## formation of CH2CH2OH* and H* from CH3CH2OH* on the Rh(111) slab with Cp preadsorbed at a surface density of 1.9 nm⁻², slab area 1.57 × 10⁻¹⁴ cm² per cell
rev-vdW-DF2 results
C-H bond length in the transition state (breaking bond): 1.49 angstrom
abs(ν_imag) at the TS, rigid slab: 919 1/cm
net Bader charge of the adsorbate at the transition state: -0.06 e
zero-point energy correction to the forward activation energy: -0.15 eV

## a bilayer of SnSSe (Se-Sn-S from the bottom) on PtSe2 sliding from AbC AbC to AbC BcA stacking, sites lettered from the bottom, anions in capitals, strained to a common lattice
DFT (LDA) results
remark: not checked against measurements; the LDA lacks long-range dispersion
interlayer binding energy (in AbC BcA stacking): 15.34 meV/Å²

## intact N2 molecule in the interstitial space of amorphous In–Ga–Zn oxide (In/Ga/Zn = 1/1/4), mean over sites beside voids
HISS + transition-state theory with r²SCAN prefactors results
remark: a learned potential made the glass; not checked against measurements; a lower hop is often missed; one hop doesn't show how mobile it is
log10(Γ/s⁻¹) for N2 site-to-site hopping via the lowest barrier, q = 0, T = 100 °C: -11.7
log10(Γ/s⁻¹) for N2 site-to-site hopping via the lowest barrier, q = 0, T = 250 °C: -4.8
log10(Γ/s⁻¹) for N2 site-to-site hopping via the lowest barrier, q = 0, T = 400 °C: -0.9

## organosilicate glass (SiCOH) with one methyl group to each Si (modelled as Si22C22O33H66), reaction Si-O + CH3OH → Si-OCH3 + H-O of one molecule with one Si-O bond, at one 1.63 Å bond picked as typical, with the attacked Si bonded to 3 O and 1 C, and the leaving O to 2 Si at an angle of 130° to the bond
r²SCAN+rVV10 results
remark: barely checked against measurements; the glass is a bond-switching model; probably about 0.2 eV too low, to judge by coupled cluster on molecules
relative TS energy ΔETS (w.r.t. the gas-phase reactant and guest-free glass): 1.40 eV
transition-state energy above the molecule's lowest state beside the bond: 1.89 eV